1. one extra H2O molecule (intact or dissociated into two OH groups) in low-density a-InGaZnO₄ (5.53 g/cm³), Fermi level at the conduction band minimum, against water vapour: HISS (remark: a learned potential made the glass; not checked against measurements, and a related check on crystals missed; without dispersion) standard deviation over sites beside voids of the formation energy (charge 0, as two hydroxyls) 0.37 eV, standard deviation over sites beside voids of the formation energy (charge 0, as a whole molecule) 0.17 eV